First-principles data

LaZr2NbO8 (I-4), neutral Li interstitial, 24-atom cell, from the pure elements by r2SCAN meta-GGA => energy of formation 0.34 eV